DFT results

InAl5N2As4 [P3m1, no. 156]; r²SCAN; formation energy from the elements: -0.41 eV atom⁻¹
MgSc2HfO6 [P-6m2]; SevenNet-l3i5 (machine-learned potential); formation energy from the elements: -3.15 eV atom⁻¹
GaCsSe3 [Cc, no. 9]; LDA (remark: doubtful: it includes the strain energy of another functional's geometry); formation energy from the elements: -0.79 eV atom⁻¹
LaAu2GaO4 [C2/m]; RPA@r2SCAN; formation energy from the elements: -1.65 eV atom⁻¹
AlPbRh4Sc2 [P4/mmm, no. 123]; rSCAN (remark: doubtful: it includes the strain energy of another functional's geometry); formation energy from the elements: -0.91 eV atom⁻¹
InAuSe2 [R-3m, no. 166]; SevenNet-l3i5 (machine-learned potential); formation energy from the elements: -0.17 eV atom⁻¹
Pt2CeP2 [I4/mmm, no. 139]; RPA@r2SCAN (remark: doubtful: it includes the strain energy of another functional's geometry); formation energy from the elements: -0.83 eV atom⁻¹
NbTaMg4O9 [P3c1, no. 158]; BEEF-vdW (remark: doubtful: it includes the strain energy of another functional's geometry); formation energy from the elements: -2.87 eV atom⁻¹
CrWO6 [P4/nmm, no. 129]; r²SCAN; formation energy from the elements: -1.76 eV atom⁻¹
Ca6SO2I6 [P-31m, no. 162]; r2SCAN+D3(BJ)-ATM; formation energy from the elements: -2.25 eV atom⁻¹
Ru5PdGe3 [Amm2, no. 38]; SCAN+rVV10 (remark: doubtful: it includes the strain energy of another functional's geometry); formation energy from the elements: -0.08 eV atom⁻¹
TaCs2Cl4I2 [I4/mmm, no. 139]; LDA; formation energy from the elements: -1.69 eV atom⁻¹